DFT results

According to r²SCAN, ZnBiHf (No. 123) ((1+1) SL) has a volume of 22.8 Å3/atom.